PBEsol+U+SOC run on PrRbS2 in R-3m, no. 166, +1.5% biaxial strain in the (0001) plane finished: maximum local spin moment = 1.868 μB, magnitude of the largest atomic orbital magnetic moment = 1.179 μB
HISS run on Ni3FePt4 in P4/mmm finished: calculated energy band gap = 0.0 eV